Computed values

Calculations on the etch reaction CrF3(s) + 2 HCl(g) → CrFCl2(g) + 2 HF(g) of bulk CrF3 (R-3c) with ωB97M-V//r²SCAN+rVV10 (remark: only r2SCAN+rVV10 has a lab check's verdict) yield an overall reaction energy per atom removed of 3.50 eV.
With r²SCAN+rVV10, we obtain for the etch reaction PdCl2(s) + 2 C2H6(g) → Pd(C2H5)2(g) + 2 HCl(g) of PdCl2(s) (Pnnm) an overall reaction energy per atom removed of 4.28 eV.
Calculations on the reaction Hf* + 4 F* + 3 H(Me2amd)(g) → Hf vacancy + HfF(Me2amd)3(g) + 3 HF(g) (Me2amd = N,N'-dimethylacetamidinate) at a top Hf atom (originally bonded to 6 F) on amorphous-state HfF4 (1.39 nm² cell) with r²SCAN+rVV10 (remark: this method missed its lab check on which materials etch; one site of one small amorphous model) yield an overall reaction energy per atom removed of 4.24 eV.
Calculations on the reaction Y* + 3 HCl(g) + 2 THF(g) → Y vacancy holding 3 H + YCl3(THF)2(g) at a top Y atom (originally bonded to 5 O) on clean Y2O3(111) surface of the bixbyite phase (1.94 nm² cell) with ωB97M-V//r²SCAN+rVV10 (remark: not checked against measurements) yield an overall reaction energy per atom removed of -2.94 eV.
With r²SCAN+rVV10, we obtain for the reaction Sc* + 3 F* + 2 H(Me2amd)(g) → Sc vacancy + ScF(Me2amd)2(g) + 2 HF(g) (Me2amd = N,N'-dimethylacetamidinate) at a top Sc atom (originally bonded to 6 F) on six-coordinated surface site of ScF3(100) (1.62 nm² cell) (remark: this method missed its lab check on which materials etch; includes a rearrangement of the surface; the vacancy's form may be peculiar to r2SCAN+rVV10) an overall reaction energy per atom removed of 4.99 eV.
Calculations on the reaction Ti* + 4 F* + 3 Ga(NMe2)3(g) → Ti vacancy + TiF(NMe2)3(g) + 3 GaF(NMe2)2(g) at a top Ti atom (originally bonded to 4 O and 2 F) on fluorinated anatase TiO2 (101) slab with 10.3 F atoms per square nanometre (1.16 nm² cell) with RPBE//r²SCAN+rVV10 (remark: r2SCAN+rVV10 missed its lab check on which materials etch) yield an overall reaction energy per atom removed of 1.64 eV.
Calculations on the reaction Zr* + 4 F* + 4 Al(CH3)3(g) → Zr vacancy + Zr(CH3)4(g) + 4 AlF(CH3)2(g) at a top Zr atom (originally bonded to 6 F) on amorphous-state ZrF4 (1.39 nm² cell) with HSE06-D3(BJ)//r²SCAN+rVV10 (remark: r2SCAN+rVV10 missed its lab check on which materials etch; one site of one small amorphous model) yield an overall reaction energy per atom removed of 4.10 eV.
With ωB97M-V//r²SCAN+rVV10, we obtain for the etch reaction LaCl3(s) + iPrOH(g) → LaCl2(OiPr)(g) + HCl(g) of bulk LaCl3 (P63/m) (remark: only r2SCAN+rVV10 has a lab check's verdict) an overall reaction energy per atom removed of 4.19 eV.
Calculations on the reaction Al* + 3 F* + 2 CH3CN(g) → AlF3(CH3CN)2(g) at the added Al atom (originally bonded to 5 F) on α-AlF3(01-12) with a single AlF3 ad-unit (1.92 nm² cell) with ωB97M-V//r²SCAN+rVV10 (remark: not checked against measurements) yield an overall reaction energy per atom removed of 1.50 eV.
With HSE06-D3(BJ)//r²SCAN+rVV10, we obtain for the reaction Al* + 3 HCl(g) + THF(g) → Al vacancy holding 3 H + AlCl3(THF)(g) at a top Al atom (originally bonded to 3 O) on clean α-Al2O3(0001) (1.37 nm² cell) (remark: not checked against measurements) an overall reaction energy per atom removed of -2.79 eV.
With HSE06-D3(BJ)//r²SCAN+rVV10, we obtain for the reaction Hf* + 4 F* + 3 HCOOH(g) → HfF(HCOO)3(g) + 3 HF(g) at the added Hf atom (originally bonded to 6 F) on HfF4(100) + 1 HfF4 unit (1.52 nm² cell) (remark: r2SCAN+rVV10 missed its lab check on which materials etch) an overall reaction energy per atom removed of 2.17 eV.
Calculations on the reaction Ca* + 2 F* + TMEDA(g) → Ca vacancy + CaF2(TMEDA)(g) (TMEDA = tetramethylethylenediamine) at a top Ca atom (originally bonded to 7 F) on (111) CaF2 (1.52 nm² cell) with r²SCAN+rVV10 (remark: not checked against measurements) yield an overall reaction energy per atom removed of 4.82 eV.
Calculations on the reaction Ga* + 3 F* + 2 Zn(C2H5)2(g) → Ga vacancy + GaF(C2H5)2(g) + 2 ZnF(C2H5)(g) at a top Ga atom (originally bonded to 5 F) on GaF3(01-12) (5-fold-coordinated site) (2.01 nm² cell) with HSE06-D3(BJ)//r²SCAN+rVV10 (remark: r2SCAN+rVV10 missed its lab check on which materials etch) yield an overall reaction energy per atom removed of 3.35 eV.
Calculations on the reaction Hf* + 4 F* + HCOOH(g) → Hf vacancy + HfF3(HCOO)(g) + HF(g) at a top Hf atom (originally bonded to 6 F; already out on the surface, 6.3 Å from its lattice site) on fluorinated monoclinic HfO2(-111), with 18.3 F per nm² (in a rebuilt form of the surface, 1.31 nm² cell) with r²SCAN+rVV10 (remark: this method missed its lab check on which materials etch; the surface has many rebuilt forms, and lower ones may exist; the surface is metastable, as it has a lower form) yield an overall reaction energy per atom removed of 2.77 eV.
Calculations on the etch reaction SnF4(s) + 3 CH3OH(g) → SnF(OCH3)3(g) + 3 HF(g) of SnF4(s) (I4/mmm) with HSE06-D3(BJ)//r²SCAN+rVV10 (remark: only r2SCAN+rVV10 has a lab check's verdict) yield an overall reaction energy per atom removed of 2.50 eV.
Calculations on the etch reaction MgCl2(s) + 2 CH3COOH(g) → Mg(CH3COO)2(g) + 2 HCl(g) of MgCl2(s) (R-3m) with HSE06-D3(BJ)//r²SCAN+rVV10 (remark: only r2SCAN+rVV10 has a lab check's verdict) yield an overall reaction energy per atom removed of 2.36 eV.